{"formula": "elementary step C2H6* + * → C2H5* + H* on Mo(111)", "xc": "harmonic transition-state theory on RPBE//rev-vdW-DF2", "remark": "the reactant is unbound in this method, so this means little", "decadic logarithm of the forward rate coefficient in s⁻¹ at 200 °C": 5.3, "decadic logarithm of the forward rate coefficient in s⁻¹ at 300 °C": 6.5, "decadic logarithm of the forward rate coefficient in s⁻¹ at 400 °C": 7.3}
{"formula": "the reaction CHC(O)CHCO* + O* → CC(O)CHCO* + OH* on Ru(10-11)", "xc": "harmonic transition-state theory on rev-vdW-DF2", "remark": "this method missed its lab check on barriers", "log10 of the forward rate constant in site⁻¹ s⁻¹ at 200 °C and unit coverages": -2.8, "log10 of the forward rate constant in site⁻¹ s⁻¹ at 300 °C and unit coverages": 0.0, "log10 of the forward rate constant in site⁻¹ s⁻¹ at 400 °C and unit coverages": 1.9, "base-10 logarithm of the per-site reverse rate constant in s⁻¹ at 300 °C and unit coverages": 1.4}